Calculated properties

r2SCAN gives SrNb₂C₂ (P2/m) a volume of 17.6 Å³ per atom.